Calculated properties

RPBE at r2SCAN's lattice run on m-zirconium(IV) oxide, Ge_Zr–Si_Zr center, C1 geometry, q = 0 finished: average distance between the defect Si atom and 4 neighboring O atoms = 1.680 angstrom
PBEsol at r2SCAN's lattice run on beta-Ga2O3 (C2/m), Si on Ga's site next to interstitial O, charge +1, at a 4-fold site of Ga and a 3-fold site of O, Cs symmetry finished: average distance between the defect Si atom and 4 neighboring O atoms = 1.647 angstrom, d(O–O) at the defect = 1.431 angstrom
HSE06 at r2SCAN's lattice run on cubic yttrium sesquioxide, Ca_Y–Si_Y center, C1 geometry, q = +1 finished: average distance between the defect Si atom and 4 neighboring O atoms = 1.679 angstrom